Computed values

r2SCAN run on RhGeRuO6 (space group P42nm, tetragonal) finished: electrons per atom (filled shells, Ru 4d) = 5.8, band centre from the Fermi level (filled shells, Ru 4d) = -3.52 eV, electrons per atom (filled shells, O 2p) = 4.9, band centre from the Fermi level (filled shells, O 2p) = -4.51 eV